Computed values

With DFT-HSE06, we obtain for Pb substituting for As in Cs2RbAsF6 (Fm-3m) (1 in 4) a computed largest eigenvalue gap in the neighborhood of the Fermi level of 3.546 eV, a computed energy separation between the highest filled and lowest empty states of 1.263 eV, a cell spin magnetic moment of 1 Bohr magnetons and a largest local spin magnetic moment μ_spin of 0.253 Bohr magnetons.